Calculated properties

We ran r2SCAN+rVV10 on an O atom (bonded to C, and to Al of the surface) of intact adsorbed acetylacetone (enol) on hydroxylated (1-102)-oriented α-Al2O3 slab with 4.1 singly coordinated and 4.1 bridging OH groups per nm² (adsorbed at a surface density of 0.82 × 10¹⁴ per cm²) (remark: at best metastable, as a reacted form is lower) and found that its bonded O–C distance is 1.26 Å, its O–Al bond length to the surface is 1.86 Å and its height above the topmost non-hydrogen atom of the adsorbate-free surface is 0.1 Å. We ran r2SCAN+rVV10 on an O atom (in CH3O; bonded to C, and to 3 Zn of the surface) of the adsorbed product of the step OH* + MeOH → OMe* + H2O on hydroxylated (0001) surface of wurtzite ZnO with 5.6 bridging OH groups per nm² (adsorbed at a surface density of 0.92 × 10¹⁴ per cm²) (remark: the slab has an unscreened polarization field; the product may have lower forms) and found that its bonded O–C distance is 1.40 Å, its shortest O–Zn bond length to the surface is 2.09 Å, its maximum O–Zn bond distance to the substrate is 2.22 Å and its height above the topmost non-hydrogen atom of the adsorbate-free surface is 0.0 Å.